1. Ruddlesden-Popper Ca$_{4}$Ti$_{3}$O$_{10}$: r²SCAN calculated energy gap 2.9 eV